DFT results

crystal, system, functional, remark, result
isolated neutral Nb–Cs atom pair, "ΔE = E_pair − ΣE_atom, lowest electronic state identified", scalar-relativistic CCSD(T), not checked against measurements, potential energy of interaction with the atoms 1.4 Å apart 60.45 eV; potential energy of interaction with the atoms 1.5 Å apart 40.80 eV; potential energy of interaction with the atoms 1.6 Å apart 27.50 eV; potential energy of interaction with the atoms 1.8 Å apart 12.19 eV; potential energy of interaction with the atoms 2.6 Å apart -0.153 eV
an isolated pair of neutral Ca and Ta atoms, "lowest electronic state found, relative to the separate atoms", scalar-relativistic LDA, "not checked against measurements; lacks spin-orbit coupling, which matters here", potential energy of interaction with the atoms 1 Å apart 136.9 eV; potential energy of interaction with the atoms 1.1 Å apart 87.30 eV; potential energy of interaction with the atoms 1.2 Å apart 56.19 eV; potential energy of interaction with the atoms 1.3 Å apart 36.17 eV; potential energy of interaction with the atoms 1.4 Å apart 22.83 eV; potential energy of interaction with the atoms 1.5 Å apart 14.10 eV